Simulation summary

rVV10 gives a free-standing 2D crystal of HfSeTe in Cm (1L) an energy of cleavage of 0.38 J/m2.